We ran r²SCAN on Mg3RhGa4 (C2/m) and found that its electric field gradient (EFG) V_zz at rhodium nuclei is 5.96 ×10²¹ V/m² and its asymmetry parameter of the electric field gradient at Rh is 0.09.
When Ba2Mg6Ag3 (P-62m) is calculated with r²SCAN, the electric field gradient (EFG) V_zz at barium nuclei is 1.50 ×10²¹ V/m², the asymmetry parameter of the electric field gradient at Ba is 0.00, the magnitude of e²qQ/h at the Ba site is 8.55 MHz, the highest NQR transition frequency for Ba is 4.28 MHz, the electric field gradient (EFG) V_zz at silver nuclei is 5.06 ×10²¹ V/m² and the asymmetry parameter of the electric field gradient at Ag is 0.90.
We ran r²SCAN on Sc5Cu2Sb (I4/mcm) and found that its electric field gradient (EFG) V_zz at copper nuclei is 3.67 ×10²¹ V/m², its asymmetry parameter of the electric field gradient at Cu is 0.05, its magnitude of e²qQ/h at the Cu site is 19.5 MHz, its highest NQR transition frequency for Cu is 9.76 MHz, its electric field gradient (EFG) V_zz at antimony nuclei is -4.86 ×10²¹ V/m² and its asymmetry parameter of the electric field gradient at Sb is 0.00.
We ran r²SCAN+rVV10 on C14H16N2O (P-1) and found that its electric field gradient (EFG) V_zz at oxygen nuclei is -13.2 ×10²¹ V/m², its asymmetry parameter of the electric field gradient at O is 0.48, its magnitude of e²qQ/h at the O site is 8.16 MHz and its highest NQR transition frequency for O is 2.35 MHz.
When Y2Ni2Si2C (C2/m) is calculated with r²SCAN, the electric field gradient (EFG) V_zz at silicon nuclei is 2.99 ×10²¹ V/m², the asymmetry parameter of the electric field gradient at Si is 0.46, the electric field gradient (EFG) V_zz at carbon nuclei is 2.25 ×10²¹ V/m² and the asymmetry parameter of the electric field gradient at C is 0.25.
When Cs6PbBr8 (R-3) is calculated with r²SCAN+rVV10, the electric field gradient (EFG) V_zz at cesium nuclei is 3.07 ×10²¹ V/m², the asymmetry parameter of the electric field gradient at Cs is 0.63, the magnitude of e²qQ/h at the Cs site is 0.255 MHz, the highest NQR transition frequency for Cs is 0.052 MHz, the electric field gradient (EFG) V_zz at lead nuclei is 2.21 ×10²¹ V/m² and the asymmetry parameter of the electric field gradient at Pb is 0.00.
We ran r²SCAN+rVV10 on Cs2NaAlAs2 (Ibam) and found that its electric field gradient (EFG) V_zz at arsenic nuclei is -6.86 ×10²¹ V/m², its asymmetry parameter of the electric field gradient at As is 0.26, its magnitude of e²qQ/h at the As site is 51.6 MHz and its highest NQR transition frequency for As is 26.1 MHz.
When Sr2LuRhO6 (P2_1/c) is calculated with r²SCAN, the electric field gradient (EFG) V_zz at strontium nuclei is -3.91 ×10²¹ V/m², the asymmetry parameter of the electric field gradient at Sr is 0.71, the magnitude of e²qQ/h at the Sr site is 28.9 MHz, the highest NQR transition frequency for Sr is 4.61 MHz, the electric field gradient (EFG) V_zz at lutetium nuclei is 1.63 ×10²¹ V/m² and the asymmetry parameter of the electric field gradient at Lu is 0.74.